SrMg$_2$Zn$_2$Ga$_2$ (space group R$\bar{3}$m) by GGA-PBEsol -> enthalpy of formation -0.28 eV atom⁻¹
Sn2WMoS8 (space group P3m1) by WC (remark: doubtful: it includes the strain energy of another functional's geometry) -> enthalpy of formation -0.43 eV atom⁻¹
Hf2GaN (space group P63/mmc) by r²SCAN (remark: without LO-TO splitting) -> highest optical phonon frequency at Γ 533 cm^-1
Mg$_2$CdNi$_3$Zn$_2$ (space group Immm) by GGA-PBEsol -> volume per atom 13.7 Å³/atom
CsZn4Bi3 (space group P4/mmm) by PET-MAD-S 1.6 (machine-learned potential) -> bulk modulus B 23 GPa
CdSiP$_2$ (space group I$\bar{4}$2d) by GGA-PBEsol -> VRH shear modulus G 40.40 GPa, isotropic Young's modulus in the Voigt–Reuss–Hill (VRH) scheme 104.3 GPa, elastic modulus C$_{11}$ 124.0 GPa, elastic modulus C$_{12}$ 61.28 GPa, elastic modulus C$_{13}$ 66.99 GPa, elastic modulus C$_{33}$ 108.7 GPa
ZnSnSb2 (space group I-42d) by r²SCAN -> volume per atom 31.6 Å³/atom
OsPd$_5$ (space group Cmmm) by HSE -> calculated E$_{gap}$ 0.00 eV
Zr3GeO8 (space group I-42m), +0.75% shear strain between [001] and [110] by MS0 -> E$_{strain}$ 0.057 meV per atom, shear stress σ$_s$ 0.222 GPa
ScAlO$_3$ (space group R32) by DD-PBE0 -> calculated lowest direct bandgap 7.327 eV
HfTa$_2$ (space group P$\bar{6}$m2), at the lattice parameters of HfZr$_2$ by vdW-DF3-opt1 -> density of electronic states g(E) within roughly 0.2 eV on either side of the Fermi level 1.250 states/eV per atom, Fermi-surface average of v$_F$ 3.323 10⁵ m/s
MgPb$_2$S$_3$ (space group Immm) by CAM-B3LYP -> calculated E$_{gap}$ 3.62 eV